Al at the Si position (AlSi) in B20 NiSi (space group P213) (1 out of 16) was studied in optB88-vdW (remark: doubtful: the average over energy may be far from the value at the Fermi level itself, and can even change the other way), where its N(E) within ~0.4 eV of E_F equals 0.337 states/eV per atom.

Neutral interstitial Ar (Ar_{i}) in ScHfSb (space group P4/nmm) (supercell size: 24 atoms) was studied in TM, where its N(E) within ~0.4 eV of E_F equals 0.705 states/eV per atom.